{"formula": "Na₂TcCl₂F₄", "sg": "C2/m", "xc": "r2SCAN", "principal EFG component V_zz at the Na site [×10²¹ V/m²]": -1.14, "EFG asymmetry parameter η at the Na site": 0.71, "magnitude of the Na quadrupole coupling constant [MHz]": 2.87, "highest pure quadrupole resonance frequency of sodium [MHz]": 1.55, "principal EFG component V_zz at the Tc site [×10²¹ V/m²]": 6.21, "EFG asymmetry parameter η at the Tc site": 0.33}
{"formula": "Zn₂NCl", "sg": "I4̄2d", "xc": "r2SCAN", "electron density-of-states effective mass [m₀]": 0.25, "effective density of states in the conduction band at 300 K [per cm³]": 3.1e+18, "energy separation to the next conduction band [eV]": 1.52, "effective mass of a hole (m*_h) [m₀]": 1.2, "DOS effective mass m*_DOS (holes) [m₀]": 2.1, "300 K effective density of valence-band states N_V [per cm³]": 7.6e+19}
{"formula": "Ag₂Au", "sg": "Cmcm", "xc": "r2SCAN", "average partial charge on silver by Bader partitioning [e]": 0.15, "average partial charge on gold by Bader partitioning [e]": -0.29}
{"formula": "hexagonal NiSe", "xc": "r2SCAN", "principal EFG component V_zz at the Ni site [×10²¹ V/m²]": -0.007, "EFG asymmetry parameter η at the Ni site": 0.00, "magnitude of the Ni quadrupole coupling constant [MHz]": 0.029, "highest pure quadrupole resonance frequency of nickel [MHz]": 0.015, "principal EFG component V_zz at the Se site [×10²¹ V/m²]": -6.56, "EFG asymmetry parameter η at the Se site": 0.00}
{"formula": "Rb₄NaNp₃S₈", "sg": "R3̄m", "xc": "r2SCAN+rVV10", "bare plasma frequency ω_pl [eV]": 0.45, "rms band velocity at the Fermi level [×10⁵ m/s]": 0.95, "ρ_0 × λ [×10⁻¹⁶ Ω m²]": 261, "lowest Drude plasma frequency [eV]": 0.08, "ω_p,max [eV]": 0.55, "product of resistivity and electron mean free path along the most favourable axis [×10⁻¹⁶ Ω m²]": 179}
{"formula": "Cr₂O(PO₄)₂", "sg": "Pnma", "xc": "r2SCAN+U", "B/G": 2.06, "longitudinal wave speed c_L [km s⁻¹]": 6.78, "transverse elastic wave velocity v_t [km s⁻¹]": 3.68, "average elastic wave velocity v_m [km s⁻¹]": 4.10, "Debye temperature θ_D [K]": 528, "κ_L,min [W/(m·K)]": 1.5}
{"formula": "Zr5Sn3Te", "sg": "P63/mcm", "xc": "r2SCAN", "DOS(E_F) [per eV per atom]": 0.32}
{"formula": "BaAuSi", "sg": "P213", "xc": "r2SCAN", "enthalpy of formation [eV per atom]": -0.70}
{"formula": "Ti₄Zn₃In", "sg": "P4/mmm", "xc": "r2SCAN", "remark": "metallic, and in good metals electrons carry most of the heat", "B/G": 1.59, "longitudinal wave speed c_L [km s⁻¹]": 5.65, "transverse elastic wave velocity v_t [km s⁻¹]": 3.30, "average elastic wave velocity v_m [km s⁻¹]": 3.66, "Debye temperature θ_D [K]": 430, "κ_L,min [W/(m·K)]": 1.1}
{"formula": "C₃₃H₂₀", "sg": "I4̄", "xc": "r2SCAN+rVV10 shifted to the HSE06 gap", "lowest photon energy with direct absorption coefficient α_dir ≥ 1 μm⁻¹ [eV]": 4.24, "calculated energy difference ΔE (absorption onset minus band gap) [eV]": 0.02, "lowest photon energy with direct absorption coefficient α_dir ≥ 10 μm⁻¹ [eV]": 4.27, "direct absorption coefficient at 589 nm [per μm]": 0.00, "ideal PCE at 0.5 μm absorber thickness (direct transitions only) [%]": 0.0}
{"formula": "Sn₃Te₂S", "sg": "Immm", "xc": "HSE06", "calculated VBM–CBM gap [eV]": 0.00}
{"formula": "SrMg2Sn4", "sg": "C2/c", "case": "119Sn Mössbauer spectrum", "xc": "r2SCAN", "mean IS (vs. CaSnO₃ or SnO₂) [mm/s]": 2.29}